DFT results

rev-vdW-DF2 run on CCCH2O* dissociation to CCCHO* + H* at the (100) surface of iridium (remark: this method missed its lab check) finished: barrier height from the adsorbed reactant to the transition state = 0.86 eV
RPBE//rev-vdW-DF2 run on AlCl* + * → Al* + Cl* on Rh(100), with * a surface site finished: barrier height from the adsorbed reactant to the transition state = 1.04 eV, E_TS − E(gas-phase reactant) = -2.27 eV